Calculated properties

Compound & Symmetry & System & Theory & Energy difference ΔE with respect to the unstrained lattice [meV atom⁻¹] & Average in-plane stress (σxx + σyy)/2 (tensile > 0) [GPa] \\
\hline
Cd5Se4Te & R3m, No. 160 & +1% biaxial (11-20) strain at constant perpendicular cell length & DFT (PBEsol) & 1.559 & 1.067 \\